[PBEsol on r²SCAN+rVV10 geometries] Pca2_1 Hf0.5Zr0.5O2 (001) slab in vacuum (2 cation layers), P ∥ c, alternating Hf/Zr planes, 1 × (OH⁻ on the P+ face, H⁺ on the P− face) adsorbed per 26 Å² (remark: not checked against measurements): energy of the crystal that it was cut from relative to the bulk monoclinic (P21/c) phase = 55.8 meV per cation
[transition-state theory on r²SCAN+rVV10] H-covered Si0.5Ge0.5(100)-(2×1) in which both atoms of every dimer carry one H each, reaction Si-H* + GeH4 → Si-GeH3* + H2, A = 1.22 nm², P = 10 Pa (remark: this method missed its lab check on sticking probabilities; one random arrangement of the alloy; other bonds change too; with estimated vibrations): log10 of the prefactor of the reaction from the adsorbed state in s⁻¹ (250 °C) = 12.4, log10 of the rate constant of the reaction from the adsorbed state in s⁻¹ (250 °C) = -9.5
[r²SCAN+rVV10] wurtzite-type GaN with calcium substituted on 4.17% and zirconium on 4.17% of the cation sites, zero stress, single Ga44Ca2Zr2N48 SQS, homogeneous polarization switching via the nonpolar h-BN-like phase: volume per cation site (at the transition state) = 22.81 Å³, c/a ratio (at the transition state) = 1.399, theoretical band gap (at the transition state) = 1.8 eV
[RPBE//r²SCAN+rVV10] In2O3 (bixbyite), (111) surface, no adsorbates, reaction In* + 3 HCl(g) + 2 N2H4(g) → In vacancy holding 3 H + InCl3(N2H4)2(g) at a top In atom (originally bonded to 5 O), A = 1.78 nm² per surface cell (remark: not checked against measurements): overall reaction energy per atom removed = -3.10 eV
[RPBE on r²SCAN geometries] TiTaN2 (#141), ruthenium interstitial, alloy with an ordered atomic arrangement (remark: not checked against measurements): solution energy (against bulk Ru) = 7.60 eV
[r²SCAN] nickel monoaluminide (#221), freestanding 1.07 nm thick membrane with (111) surface orientation, made, 13-atomic-layer slab, Al termination on both surfaces, ordered H overlayer adsorbed on the upper one at a coverage of 7.1 atoms/nm²: density of states at the Fermi level (per atom of the conductor) = 0.628 states/(eV atom)
[rev-vdW-DF2 with spin-orbit coupling] a 3-layer stack of WSi2N4 in AbBcBbA BaAcAaB AbBcBbA stacking, sites lettered from the bottom, anions in capitals (remark: not checked against measurements): share of the conduction band minimum on layer 2 from the bottom = 33 %, share of the conduction band minimum on layer 3 from the bottom = 33 %
[r²SCAN+rVV10//rev-vdW-DF2] the reaction SiH* → H* + Si* on Si-terminated ZrSi2(021) (axes c < a < b) (remark: not checked against measurements): reaction energy (each species adsorbed separately) = -0.21 eV
[ωB97M-V//ωB97X-D3(BJ)] gas-phase dissociative electron attachment e⁻ + Zn(OH)(iPr-amd) → Zn(OH) + iPr-amd⁻, iPr-amd: N,N'-diisopropylacetamidinato (remark: not checked against measurements): thermochemical threshold energy at 0 K = 1.84 eV
[B3LYP-D4/C-PCM] oxidative attack by aqueous peroxyacetic acid on the Ge–H bond of the Ge model cluster Ge(GeH3)2(OH)-H, 3 additional explicit water molecules, 1 M etchant, single-step oxidation (remark: this method missed its lab check; B3LYP-D4 and ωB97M-V disagree, so the saddle may be misplaced; ωB97M-V's barriers for Ge and SiGe are far above those from measured etch rates): Gibbs energy rise at 25 °C (between the two points that set ωB97M-V's barrier) = 73.8 kJ/mol
[PBEsol on HSE06 geometries] 4H-carborundum (#186), pair made of a nitrogen interstitial and a nitrogen interstitial, 4H polytype, charge -1, spin 1/2, about C1 symmetry, nucleus: N with 1 C at 1.40 Å and 2 Si at 1.68 to 1.76 Å, part of the defect, 2.17 Å from the atom with the most spin (remark: this charge is never the stable one): isotropic ¹⁴N hyperfine coupling a = 1.30 MHz, axial ¹⁴N hyperfine coupling b (A∥ = a + 2b) = 4.24 MHz, quadrupole coupling eQVzz/h of ¹⁴N = 2.10 MHz, net spin on the atom (in its Voronoi cell) = 0.083 electrons
[r²SCAN] amorphous oxide with a metal composition of In:Ga:Zn = 2:1:2, In atom (bonded to 6 O; to 5 O without the defect; 3.87 Å from the defect) at interstitial H (charge -1; as H on metal; nearest metals In at 1.9 Å, In at 2.0 Å, Zn at 3.1 Å, Zn at 3.2 Å and In at 3.3 Å) (remark: not checked against measurements; a learned potential made the glass; the structure isn't a minimum in HSE06; usually not the lowest form at this charge; without the cell's charged background, about 0.2 eV higher per unit of positive charge; with the core hole its sign may differ): initial-state In 1s binding-energy shift (relative to its element's mean in the defect-free film) = 0.09 eV, initial-state In 1s binding-energy shift (relative to the same atom without the defect) = -0.18 eV
[rev-vdW-DF2] an adlayer of OH on Pt(111), 1.29 nm² cell: mean formation energy per adsorbate (0.8 per nm², against H2O(g) and H2(g)) = 0.65 eV, mean formation energy per adsorbate (2.3 per nm², against H2O(g) and H2(g)) = 0.47 eV, mean formation energy per adsorbate (9.3 per nm², against H2O(g) and H2(g)) = 0.44 eV, mean formation energy per adsorbate (11.7 per nm², against H2O(g) and H2(g)) = 0.47 eV, mean formation energy per adsorbate (14.8 per nm², against H2O(g) and H2(g)) = 0.49 eV, mean formation energy per adsorbate (16.3 per nm², against H2O(g) and H2(g)) = 0.67 eV
[GGA-PBEsol] titanium disilicide (#70), carbon atoms inserted at random interstitial positions, defect-to-lattice-site ratio 6.2:100 (remark: a cell changed shape, which a film might not allow): root-mean-square displacement of the atoms from their lattice sites = 0.16 Å, largest principal strain against the perfect crystal at equal volume (in any cell, uncertain by up to 2 points) = 3.1 %, mean number of Si neighbors of an interstitial = 3.9, mean number of Ti neighbors of an interstitial = 0.4
[r²SCAN+rVV10] bare Cu(111), reaction HfCp2Cl2 → Hf(C5H5)2Cl* + Cl* (HfCp2Cl2 = dichlorobis(cyclopentadienyl)hafnium) at a full inhibitor layer of acetylacetone (enol) (bound by Hacac → C5H7O2* + ½ H2; 2.7 per nm²), less one molecule per cell,, 1.48 nm² cell (remark: the inhibitors move aside, over an unknown barrier): reacting Hf-Cl distance at the transition state = 3.28 Å, reacting Hf-Cu distance at the transition state = 3.20 Å, reacting Cl-Cu distance at the transition state = 2.51 Å
[r²SCAN] Si-terminated C54 TiSi2(010) under a thin melt-quenched Al2O3 layer, layer of 49 atoms per nm², mean of 2 samples, cut with its top layer 0.72 Å above the next (Ti) layer, 163 Å² surface cell, with a the shortest axis and c the longest (remark: not checked against measurements; a learned potential made the layer; the bare face reconstructs in this cell): fraction of reflected electrons that keep their in-plane wavevector = 0.32, fraction of electrons reflected into another band = 0.52
[LAK on r²SCAN geometries] amorphous indium zinc oxide with an atomic In:Zn ratio of 1:5, Zn atom (bonded to 4 O; 3.53 Å from the defect) at interstitial H (charge +1; as a hydroxyl; nearest metals Zn at 2.4 Å, In at 2.8 Å, Zn at 2.8 Å, Zn at 2.8 Å and In at 2.9 Å) (remark: such values missed their lab check; a learned potential made the glass; includes a lasting rearrangement of the glass): quadrupole coupling C_Q of ⁶⁷Zn = 30.2 MHz
[rev-vdW-DF2] Ga(CH3)3/RuAl(110) (clean surface), coverage 1.00 per nm², reacted: split into GaCH3 (on Ru), CH3 (on Ru) and CH3 (on Al and Ru), 2 Ga-C bonds opened (remark: the same calculation in r2SCAN+rVV10 missed its lab check; other products may be lower): reactive adsorption energy from the gas (negative if exothermic) = -2.80 eV
[transition-state theory with Eckart tunneling on ωB97M-V//ωB97X-D3(BJ)] vapor-phase ligand metathesis of Si(OCH3)4 with AlH3 giving SiH(OCH3)3 and AlH2(CH3O) (remark: not checked against measurements; overstated, as the saddle lies below the reactants): log10 of the rate constant in cm³ molecule⁻¹ s⁻¹ (100 °C, high-pressure limit) = -10.6, log10 of the rate constant in cm³ molecule⁻¹ s⁻¹ (200 °C, high-pressure limit) = -11.2, log10 of the rate constant in cm³ molecule⁻¹ s⁻¹ (300 °C, high-pressure limit) = -11.6, log10 of the rate constant in cm³ molecule⁻¹ s⁻¹ (400 °C, high-pressure limit) = -11.8
[r²SCAN] amorphous InGaZnO4 generated with a cooling rate of 3 K/ps, O atom (neighbours Ga at 1.85 Å (which has 4 O), In at 2.14 Å (4 O), Zn at 2.17 Å (4 O), Zn at 2.48 Å (5 O); 1.66 Å from the defect) at an O vacancy (charge +1; the missing O was bonded to 1 In, 1 Ga and 1 Zn; nearest metals In at 1.8 Å, Ga at 2.2 Å, Zn at 2.2 Å, Zn at 2.8 Å and Ga at 3.0 Å) (remark: a learned potential made the glass; it may ionize in a larger cell; this form is never the stable one in HSE06): net s spin on the atom (in its PAW sphere) = 0.008 electrons, net p spin on the atom (in its PAW sphere) = 0.062 electrons
[rev-vdW-DF2] MoCl(ads) on B-precovered Mo(110) with an B areal density of 23.2 × 10^14 cm⁻², lateral cell area: 1.12 nm² (remark: this method missed its lab check on clean surfaces): formation energy (against Mo(s), HCl(g) and H2(g)) = -2.99 eV, change in adsorption energy from the clean surface (positive if weaker) = -2.26 eV
[PBE0-D3(BJ)//ωB97X-D3(BJ)] gas-phase dissociation WOCl4(NHMe2) → WOCl4 + HNMe2 (remark: not checked against measurements): bond dissociation energy at 0 K = 1.02 eV
[r²SCAN] wurtzite Al0.67Sc0.33N with Y on 8.33% of the cation sites, (0001) film at -2% biaxial strain, one quasi-random Al28Sc16Y4N48 cell, single domain (remark: not checked against measurements): piezoelectric constant e33 = 1.91 C/m², piezoelectric constant e31 = -0.69 C/m², piezoelectric constant e15 = -0.43 C/m², piezoelectric constant e31,f of a clamped film = -1.73 C/m²
[r²SCAN+rVV10] Ce substituting for Al at the 180° domain wall on (10-10) in wurtzite AlN, IDB* zigzag inversion boundary, net charge +1 on the defect, defect density on the wall 1 per 93 Å²: shortest bond of Ce (at its best place at the wall) = 2.14 Å, Bader charge of Ce (at its best place at the wall) = 2.03 e, shortest bond of Ce (in its preferred domain) = 2.15 Å, Bader charge of Ce (in its preferred domain) = 2.02 e